Calculated properties

At the r²SCAN+rVV10 level, a free-standing (-111) film of 2 cation layers cut from monoclinic (P21/c) Hf0.5Zr0.5O2 (Hf and Zr in alternate planes, with 4 H2O taken up on each face per 44 Å² cell) (remark: not checked against measurements) shows a ⟨M–OH⟩ bond length for surface OH shared by 2 metal centers of 2.19 Å, an average Bader charge of surface OH bonded to 2 cations of -0.70 e, an average net Bader charge of surface H2O not coordinated to any cation of -0.02 e, a ⟨M–H2O⟩ bond length for surface H2O on 1 metal center of 2.35 Å and a ⟨q_Bader⟩ of μ_1-H2O at the surface of 0.00 e.
According to r²SCAN+rVV10, a substrate-free ZrO2 film with a thickness of 8 cation layers, cut parallel to the (111) plane of the polar Pca21 crystal (polar axis c, with 1 × (OH⁻ added on the positive face and H⁺ added on the negative face) per 46 Å² cell) (remark: not checked against measurements) has an average cation–OH bond length for 2-fold coordinated OH on the positive polar surface of 2.27 Å and an average Bader charge qB of OH bridging 2 cations on the positively polarised face of -0.70 e.
According to r²SCAN+rVV10, a free-standing (111) film of 8 cation layers cut from polar orthorhombic (Pca21) HfO2 (polar axis c, with 4 H2O taken up on each face and 1 × (H⁺ taken off on the positive face and H⁺ added on the negative face) per 45 Å² cell) (remark: not checked against measurements) has an avg. OH–cation bond length (CN 2, negative polar face) of 2.19 Å, a mean atoms-in-molecules (AIM) charge of OH shared by 2 cations on the negatively poled face of -0.70 e, a mean Bader charge of H2O bound to no cations (at the polarization's negative face) of -0.02 e, an average bond length of H2O coordinated to 1 cation on the negatively polarized surface of 2.32 Å and a Bader charge averaged over H2O species bonded to 1 cation at the surface with negative bound charge of 0.01 e.
According to r²SCAN+rVV10, the 6-cation-layer brookite TiO2(001) slab in vacuum (indexed on a 9.2 × 5.4 × 5.1 Å cell, with 7 H2O taken up on each face per 50 Å² cell) (remark: not checked against measurements) has a ⟨M–OH⟩ bond length for surface OH shared by 2 metal centers of 2.07 Å, an average Bader charge of surface OH bonded to 2 cations of -0.63 e, an average net Bader charge of surface H2O not coordinated to any cation of 0.01 e, a ⟨M–H2O⟩ bond length for surface H2O on 1 metal center of 2.12 Å and a ⟨q_Bader⟩ of μ_1-H2O at the surface of 0.02 e.